In2Tl2Al3Bi7 (space group R3m); r²SCAN; volumetric mass density 7.097 g/cm³; avg. NN distance r_NN 2.845 Å; cell length a 4.674 Å; c-axis length 80.96 Å; mean Bi-site bond distance (CN = 4) 2.874 Å
HgAl₄As₄Se (space group R3m, No. 160); r²SCAN; E_f -0.56 eV/atom
Mn3IrSi (space group P212121); GGA-PBE; mean atomic volume 13.3 A^3/atom
MgLuNi₂P₂ (space group P-3m1, No. 164); SevenNet-l3i5 (machine-learned potential); min. optical phonon freq. at Γ (imag. as negative) 106.8 cm⁻¹
YNiAl4Sn2 (space group R-3m); GGA-PBEsol; density of electronic states g(E) within roughly 0.2 eV on either side of the Fermi level 0.221 states/eV per atom; polycrystalline shear modulus in the Voigt-Reuss-Hill approximation 42.14 GPa; Young's modulus (Voigt–Reuss–Hill average) 107.5 GPa; elastic stiffness constant C11 141.1 GPa; elastic stiffness constant C12 54.42 GPa; elastic stiffness constant C13 50.67 GPa
TiMnIrNi (space group P42/mmc), on the lattice of TiMnIrRu; HSE03; density of electronic states g(E) within roughly 0.2 eV on either side of the Fermi level 0.366 states/eV per atom; spin polarization P close to the Fermi level 93.33 %; largest atomic spin magnetic moment 4.227 Bohr magnetons
LaFe₂Ga (space group P6₃/mmc, No. 194); GGA-PBEsol; E_f -0.16 eV/atom
BaOsF₆ (space group R-3m, No. 166), under 5 GPa; HSE; relative volume variation -7.528 %